DFT results

compound, space group, case, method, remark, result
W2PtRu, Amm2, -, GGA-PBEsol, -, volume per atom 14.8 Å^3/atom
orthorhombic ZnBaTe2O7, #40, -2% (001) biaxial strain, r²SCAN, -, theoretical smallest valence-to-conduction band gap at the same k-point 2.545 eV
rhombohedral In3BAsSb3, #160, -, PET-OMat-S (machine-learned potential), without LO-TO splitting, top zone-centre optical mode 509 cm^-1
As2SSe2, R-3m, -3% biaxial strain in the (0001) plane, HSE06+D3(BJ), -, theoretical smallest valence-to-conduction band gap at the same k-point 0.863 eV; ΔE vs. the undeformed cell 19.79 meV atom⁻¹; average in-plane stress (tensile positive) -5.274 GPa
trigonal BeCdSSe, #156, -, GGA-PBEsol, -, Debye temperature ΘD from the average sound velocity 289.2 K
hexagonal Al4Sc3Ge2, #189, -, GGA-PBEsol, -, formation enthalpy -0.56 eV per atom
CsCl-type FeSi, -, +1% (110) biaxial strain, HSE12s, -, lowest Γ-point phonon frequency excluding acoustic modes (imaginary reported as negative) 296.5 cm^-1
monoclinic Zn2Mg2La, #12, -, GGA-PBEsol, -, lowest Γ-point phonon frequency excluding acoustic modes (imaginary reported as negative) 91.00 cm^-1; λe-ph 0.474; conduction-electron mean free path at 300 K 5.673 nm